Nb3Co2Cu [P-3m1], -2% uniaxial strain along [11-20] | HISS | calculated bandgap: 0.00 eV
antimony selenobromide [R3m, No. 160] | r2SCAN+D3(BJ) (remark: without LO-TO splitting) | ω_max(Γ): 216 cm-1
beryllium selenide [P42/mnm, No. 136] | WC | calculated bandgap: 2.74 eV [expt.: BeSe (F-43m): band gap 4.2 eV]
Ti2NbSn [Cmcm, No. 63] | PBEsol (remark: without LO-TO splitting) | ω_max(Γ): 286 cm-1
CoPt8 [I4/mmm, No. 139] | EAM (force field) | minimum optical phonon frequency ω_min at the Γ point (imaginary modes negative): 82.08 cm-1
Pb4HgSSe4 [R3m] | PET-OMat-S (machine-learned potential) (remark: doubtful: it relaxed to a cell whose proportions differ from the given one's by over 8%) | cell volume per atom: 37.1 Å^3/atom
4H-tin disulfide, sheared by +3.6% between the [0001] and [1-100] axes | HSE06+D3 | calculated minimum vertical band gap: 2.533 eV | total energy per atom referenced to zero strain: 0.512 meV/atom | tangential stress: 0.195 GPa [expt.: unstrained SnS2 (CdI2 type, P-3m1): smallest direct gap 2.88 eV (single crystal, forbidden direct transitions, optical absorption)]
KAlTe2 [I-42d] | r2SCAN | cell volume per atom: 36.4 Å^3/atom
Ti2CAs [R3m, No. 160] | HSE06 | electronic DOS in a window of about ±0.2 eV centered on the Fermi energy: 0.457 states/eV per atom | avg. Fermi velocity vF: 5.017 10⁵ m/s
MnPdNi2 [C2/m, No. 12] | HSE06 (remark: doubtful: it relaxed to a cell whose proportions differ from the given one's by over 8%) | electronic DOS in a window of about ±0.4 eV centered on the Fermi energy: 0.307 states/eV per atom | spin polarisation near the Fermi level: -25.36 % | largest local magnetic moment (spin contribution): 4.260 Bohr magnetons
MgScYAl [F-43m, No. 216] | LDA | K0: 67 GPa
InAl3PSb3 [R3m, No. 160], -1% [11-20] uniaxial strain | r2SCAN | total energy per atom referenced to zero strain: 0.784 meV/atom | σ (uniaxial, tension positive): -0.886 GPa